Ti₃Bi₆TeO₁₈ (P1) / DFT-r2SCAN / elastic tensor component C11 197 GPa / elastic tensor component C12 28.2 GPa / elastic tensor component C13 57.1 GPa / elastic tensor component C22 176 GPa / elastic tensor component C23 45.7 GPa / elastic tensor component C33 102 GPa
RuSbP (P21/c) / DFT-r2SCAN / density of states at the Fermi level 0.52 per eV per atom
NiZn3 (P63/mmc) / DFT-r2SCAN / resistivity–mean free path product along the worst axis 8.91 ×10⁻¹⁶ Ω m²
Ba2Ag6In (P-3m1) / DFT-r2SCAN / interband ε_2 at 3 eV 5.1 / interband ε_2 at 5 eV 4.0